Calculated properties

tetragonal Ir7Ag (P4/mmm, No. 123), -1.5% biaxial strain in the (110) plane
functional: HSE06
softest optical mode frequency at q = 0 (negative if unstable): 53.72 cm^-1

Y3Ag2Al (P4/mmm)
functional: WC
calculated energy band gap: 0.00 eV

cubic AuYSr2O6 (Fm-3m, No. 225)
functional: HSE06
remark: doubtful: it includes the strain energy of another functional's geometry
formation energy per atom: -2.08 eV per atom

RbIF (I4/mmm)
functional: PBEsol
largest normal-mode wavenumber at the simulation cell's Brillouin-zone center: 272.2 cm^-1

tetragonal Ga5NAs4 (I-4, No. 82)
functional: HSE06
softest optical mode frequency at q = 0 (negative if unstable): 96.94 cm^-1

tetragonal SnGe4C (I-4m2, No. 119)
functional: PET-OMat-S (machine-learned potential)
atomic volume: 21.2 Å3/atom

tetragonal Cu2AgAu (P4/mmm, No. 123)
functional: PET-OMAD-S (machine-learned potential)
softest optical mode frequency at q = 0 (negative if unstable): 101.1 cm^-1

monoclinic Sc4Te3SeS3 (C2, No. 5)
functional: r²SCAN+SOC
calculated lowest direct bandgap: 1.251 eV

Ru3Pd3Ge2Si (Amm2)
functional: PBEsol
formation energy per atom: -0.29 eV per atom

hexagonal LuNaO2 (P63/mmc, No. 194), at 6 GPa
functional: HSE06+BSE
RI at 589 nm (incl. excitons): 1.998

rhombohedral Ga3AsSe3Te3 (R3m, No. 160)
functional: BEEF-vdW
near-Fermi-level density of states (DOS, window half-width ≈ 0.2 eV): 0.283 states/eV per atom

monoclinic Ga2MgS2Te2 (C2, No. 5)
functional: r2SCAN
remark: without LO-TO splitting
highest Γ-point phonon frequency: 326 cm^-1

tetragonal ZrCu4S4 (I-42m, No. 121), -1.6% biaxial strain in the (110) plane
functional: MACE-MPA-0 (machine-learned potential)
atomic volume: 18.3 Å3/atom

Mg2Ga2S2Se3 (P-3m1)
functional: HSE06+D3
remark: without LO-TO splitting
highest Γ-point phonon frequency: 455 cm^-1

ZrTeHCl (R3m)
functional: rVV10
atomic volume: 20.4 Å3/atom

triclinic Ta2BiInO8 (P-1, No. 2), +1.6% biaxial strain in the (001) plane, other dimensions held
functional: PBEsol
remark: without LO-TO splitting
highest Γ-point phonon frequency: 848 cm^-1

monoclinic PbSnBa2O6 (C2/m, No. 12)
functional: PBEsol
conduction-band effective mass: 0.47 mₑ

monoclinic Sb2AsS2 (C2/m, No. 12), at 2 GPa
functional: rVV10
remark: without LO-TO splitting
highest Γ-point phonon frequency: 300 cm^-1

rhombohedral Pb2RuSrO6 (R-3, No. 148)
functional: PBEsol
polycrystalline transverse sound velocity: 2.043 km/s
ΘD (elastic): 279.8 K

HfSTe (P63mc)
functional: rVV10
D_calc: 6.893 g/cm3
mean nearest-neighbour distance: 2.685 angstrom
unit-cell parameter a: 3.827 angstrom
lattice parameter c: 12.85 angstrom
⟨dNN⟩ (Hf site, 6-fold coordination): 2.745 angstrom

LaAgNiZn (R3m)
functional: r2SCAN
near-Fermi-level density of states (DOS, window half-width ≈ 0.2 eV): 0.610 states/eV per atom
average Fermi velocity: 4.362 10⁵ m/s
intraband plasma frequency ωp (isotropic average): 4.462 eV
Drude ħω_p (ab-plane component): 4.987 eV
intraband plasma energy for polarisation parallel to the c axis: 3.160 eV
direction-averaged ρλ: 13.71 10⁻¹⁶ Ω m²

triclinic NbTaGa2Ba2O10 (P-1, No. 2), +2.4% biaxial strain in the (001) plane
functional: DD-r²SCANH+SOC
calculated energy band gap: 5.61 eV

monoclinic Cd2Li2Cs2TeSe3 (C2, No. 5)
functional: r2SCAN
conduction-band effective mass: 0.22 mₑ

tetragonal C2HgN2 (I-42d, No. 122), at 1 GPa
functional: HSE06+D3(BJ)
calculated energy band gap: 6.08 eV

hexagonal barium dibromide
functional: G0W0+BSE
RI at 589 nm (incl. excitons): 1.967
experimental value: BaBr2 (orthorhombic, Pnma): refractive index = 1.75 (at 589 nm)

SrZrSi2O7 (C2)
functional: PBEsol
remark: without LO-TO splitting
highest Γ-point phonon frequency: 954 cm^-1

CsRbHfCl4Br2 (I-4m2)
functional: HSE06+BSE
binding energy of the lowest zero-momentum exciton: 1.728 eV
lowest bright exciton energy: 3.526 eV
RI at 589 nm (incl. excitons): 1.896

tetragonal Pd2PtMg (P4/mmm, No. 123), -2% biaxial strain in the (001) plane
functional: optPBE-vdW
softest optical mode frequency at q = 0 (negative if unstable): 118.5 cm^-1

hexagonal Co5Mn (P-62m, No. 189)
functional: r2SCAN
remark: doubtful; without LO-TO splitting
highest Γ-point phonon frequency: 286 cm^-1

rhombohedral In7N2P4As (R3m, No. 160), -0.75% uniaxial strain along [11-20]
functional: r2SCAN
unit-cell parameter a: 4.016 angstrom
lattice parameter c: 69.46 angstrom
D_calc: 5.320 g/cm3
mean nearest-neighbour distance: 2.395 angstrom
minimum first-shell distance around P: 2.499 angstrom
longest center-to-vertex distance in the P coordination polyhedron: 2.551 angstrom

CuPtAgAl (F-43m)
functional: PBEsol
calculated energy band gap: 0.00 eV

rhombohedral TaSiCSn (R3m, No. 160)
functional: HSE06
remark: without LO-TO splitting
highest Γ-point phonon frequency: 918 cm^-1